First-principles data

| crystal | symmetry | functional | remark | energy of formation [eV per atom] |
|---|---|---|---|---|
| indium gallium selenide (InGaSe<sub>2</sub>) | I222, #23 | GGA-PBE | doubtful: it includes the strain energy of another functional's geometry | -0.41 |
| CrSe2 | P-3m1 | rVV10 | - | -0.42 |
| CdMnBi2 | P4/nmm | PW91 | not the ground state; doubtful: it includes the strain energy of another functional's geometry | 0.28 |
| tantalum niobium antimonide (TaNb<sub>3</sub>Sb<sub>4</sub>) | Cm, #8 | r2SCAN meta-GGA | doubtful: it includes the strain energy of another functional's geometry | -0.17 |